DFT results

Formula	Case	Functional	Remark	Result
amorphous In-Ga-Zn oxide (In:Ga:Zn = 2:1:1)	O atom (bonded to 3 In and 1 Zn at 1.99 to 2.34 Å), defect-free, quenched sample 7	DFT-r2SCAN	such values missed their lab check; a learned potential made the glass	quadrupole coupling C_Q of ¹⁷O 3.38 MHz; field-gradient asymmetry η 0.34
amorphous InGaZnO_x (In/Ga/Zn molar ratio 2/1/2)	O atom (bonded to 3 In at 2.01 to 2.15 Å), defect-free, melt-quenched sample 4	HSE06 on r2SCAN geometries	such values missed their lab check; a learned potential made the glass	quadrupole coupling C_Q of ¹⁷O 4.93 MHz